Calculated properties

At the r²SCAN+rVV10 level, one Cl atom on free-standing graphene with a single C vacancy whose 3 rim atoms are replaced by N (remark: r2SCAN+rVV10 missed the one such barrier measured; bonds of the sheet break open; the atom probably desorbs more easily than it passes) shows a barrier to pass through the sheet from where it lands of 5.65 eV.

According to rev-vdW-DF2 on r²SCAN+rVV10 geometries, one Br atom on free-standing monolayer 1H-WS2 with two S vacancies, one in each face and as close as they can be (remark: r2SCAN+rVV10 missed the one such barrier measured; bonds of the sheet break open; new bonds form within the sheet; an electronic state is unsure; the atom probably desorbs more easily than it passes; partly strain, at r2SCAN+rVV10's lattice constant) has a barrier to pass through the sheet from where it lands of 4.73 eV.